First-principles data

When a (0001) slab of YbAgSi (space group P6̄2m) (top layer Yb₃Si, then Ag₃Si₂) is calculated with r²SCAN, the work function φ is 3.31 eV. When the (001) surface of C8H4ClN2OTl (space group P21/c) (ending in half a plane of H over Cl) is calculated with r²SCAN+rVV10, the scalar surface stress ½ Tr f (positive if tensile) is 0.0 N/m. When Te migration by the interstitial mechanism in CdZnTe2 (space group P-4m2) (path: the easiest) is calculated with HSE06 on a learned potential's paths, the migration energy ΔEm is 0.24 eV. When a B-on-Si substitution in alpha-Si₃N₄ (site 6c at 0.09 0.83 0.29, in the growth that favours it most) is calculated with r²SCAN with HSE06 band edges, the formation energy (EF = Eg/2) is 1.20 eV. When O vacancy in MgSeO3 (space group Pnma) (site 8d at 0.18 0.08 0.36) is calculated with r²SCAN with HSE06 band edges (remark: further charges may be stable), the double donor level (+/2+) above Ev is 1.33 eV, the double donor level (+/2+) below Ec is 4.29 eV, the donor level (0/+) above Ev is 1.99 eV and the donor ionization energy (0/+) is 3.62 eV. When a (100) slab of gamma′-Ni₃Al (top layer NiAl, then 2 Ni) is calculated with r²SCAN, the work function φ is 4.59 eV. When the (100) surface of GaTi4S8 (space group F-43m) (ending in 2 S over 2 S and 2 Ti) is calculated with r²SCAN, the atom-projected moment m of the Ti atoms closest to the surface is 0.32 Bohr magnetons. As measured, InSb (F-43m) has a defect level above the valence band of 0.0099 eV (for Mg, acceptor). We ran DD-RSH-CAM on Mg on In's site in wurtzite InSb (space group P63mc) and found that its acceptor ionization energy (-/0) is 0.03 eV and its acceptor level (-/0) below Ec is 0.42 eV.